Within HSE06, the H interstitial paired with the H interstitial in monoclinic HfO2 (space group P2_1/c) (remark: shallow levels aren't counted) is found to have a highest stable charge of 2 e and a lowest stable charge of -2 e.
Substitutional Zn on the Ga site paired with the Ga self-interstitial in gallium nitride GaN was studied in HSE06 (remark: Zn_Ga–Ga_i(+2) has rearranged away from the named sites; shallow levels aren't counted), where its highest stable charge equals 2 e.
Substitutional Mo on the Ga site in β-Ga2O3 was studied in HSE06 (remark: shallow levels aren't counted), where its highest stable charge equals 3 e and its lowest stable charge equals 0 e.
Within HSE06, W on Hf's site next to Y on Zr's site in HfZrO4 (space group Pc) (an ordered alloy) (remark: shallow levels aren't counted) is found to have a highest stable charge of 1 e.
Within HSE06, substitutional La on the Al site paired with a missing O atom in α-Al2O3 (remark: a lower state of La_Al–v_O(+3) may be missing; shallow levels aren't counted) is found to have a highest stable charge of 3 e.
The Cu interstitial in Si was studied in HSE06 (remark: shallow levels aren't counted), where its highest stable charge equals 1 e and its lowest stable charge equals 0 e.
Within HSE06, substitutional Zr on the Si site paired with the Li interstitial in α-quartz SiO2 (space group P3_221) (remark: shallow levels aren't counted) is found to have a highest stable charge of 1 e.
Within HSE06, a missing O atom in HfSiO4 (space group I4_1/amd) (remark: shallow levels aren't counted) is found to have a highest stable charge of 2 e.
Within HSE06, the H interstitial in 3C-SiC (remark: shallow levels aren't counted) is found to have a highest stable charge of 1 e and a lowest stable charge of -1 e.
Within HSE06, a vacancy of Mg next to interstitial H in MgO (space group Fm-3m) (remark: shallow levels aren't counted) is found to have a highest stable charge of 1 e and a lowest stable charge of -3 e.
Within HSE06, substitutional Sb paired with a vacancy in Ge (remark: shallow levels aren't counted) is found to have a highest stable charge of 0 e and a lowest stable charge of -3 e.
Within HSE06, Al on Zr's site next to interstitial F in monoclinic ZrO2 (space group P21/c) (remark: Al_Zr–F_i(0) can rearrange into a lower defect; Al_Zr–F_i can rearrange into a lower defect; shallow levels aren't counted) is found to have a highest stable charge of 0 e.
Substitutional Ti on the In site paired with the O self-interstitial in bixbyite In2O3 (space group Ia-3) was studied in HSE06 (remark: shallow levels aren't counted), where its highest stable charge equals 2 e and its lowest stable charge equals -1 e.